Within mTASK, Cs2Au2TeSe in Amm2, #38 (superlattice with 1/1 periodicity) is found to have a directionally averaged hole effective mass (harmonic mean) of 0.984 m_0.

Within HSE, Cu2C2N2SeS in P3m1, #156 (superlattice with 2/2 periodicity) is found to have a directionally averaged hole effective mass (harmonic mean) of 0.693 m_0.

K2TaNbO6 in R3m, #160 (superlattice with 1/1 periodicity) was studied in r²SCAN (remark: doubtful), where its directionally averaged hole effective mass (harmonic mean) equals 1.490 m_0.

Within GGA-PBEsol, CsKCAs2 in C2/m, #12 (superlattice with 2/2 periodicity) (remark: doubtful) is found to have a directionally averaged hole effective mass (harmonic mean) of 1.008 m_0.

Within r²SCAN, Sr2CuBi in Fm-3m, #225 (remark: doubtful: the gap is so narrow that the bands may be inverted) is found to have a directionally averaged hole effective mass (harmonic mean) of 0.099 m_0.

Within rev-vdW-DF2, LiTlBr4 in C2/m, #12 (remark: doubtful) is found to have a directionally averaged hole effective mass (harmonic mean) of 0.866 m_0.

Within GGA-PBEsol, MgPb2SnSe2S2 in P21/m, #11 (superlattice with 2/2 periodicity) (remark: doubtful: the gap is so narrow that the bands may be inverted) is found to have a directionally averaged hole effective mass (harmonic mean) of 0.174 m_0.

Within GGA-PBEsol, CsAuSeS in Pmc21 (2 + 2 superlattice) is found to have a directionally averaged hole effective mass (harmonic mean) of 1.198 m_0.